With r2SCAN meta-GGA, we obtain for Ba3CaHg2 in P4/mmm a crystal density of 5.62 g cm⁻³, an E_hull (compound itself excluded from the hull) of 37 meV atom⁻¹, a cohesive energy of the solid of 1.92 eV/atom and a DOS(E_F) of 0.99 per eV per atom.

With r2SCAN meta-GGA, we obtain for Ni4Be3H in I-4m2 a magnetic moment of 0.0 μB per atom.

Calculations on CaBiO2Br in P2_1/m with HSEsol yield a magnetic moment of 0.0 μB per atom.

Calculations on LiTlO in P4/nmm with rev-vdW-DF2 yield a crystal density of 8.35 g cm⁻³ and an E_hull (compound itself excluded from the hull) of 48 meV atom⁻¹.

Calculations on Rb2HgSe in Fm-3m with r2SCAN+rVV10 yield a calculated smallest valence-to-conduction band separation at the same k-point of 2.44 eV.

With HSE06 hybrid DFT, we obtain for ZnHfN2 in R-3m an average volume per atom of 11 Å^3/atom.

With r2SCAN meta-GGA, we obtain for Na3W2Mo2O12 in P4/mmm an E_hull (compound itself excluded from the hull) of 8 meV atom⁻¹ and a DOS(E_F) of 0.18 per eV per atom.

In experiments on KO (Cmce), the formation enthalpy is -494.1 kJ/mol for K2O2 (298.15 K). Calculations on KO in Cmce with DFT (PBE) yield an enthalpy of formation of -1.0 eV/atom.

Calculations on Ca2GeSiN4 in Pc with the Wannier-Mott model (on r2SCAN's masses and permittivity) (remark: by the Wannier-Mott model) yield a calculated excitonic binding energy entering the optical bandgap of 0.19 eV.

With DFT (PBE), we obtain for MgZr2Cu3 in P-3m1 a modulus of rigidity of 37.9 GPa.

With r2SCAN+rVV10, we obtain for Sr2Ni3O8 in C2/m an average volume per atom of 12 Å^3/atom.

Calculations on ScCo2Si2 in Pbcm with r2SCAN meta-GGA yield an average volume per atom of 13 Å^3/atom.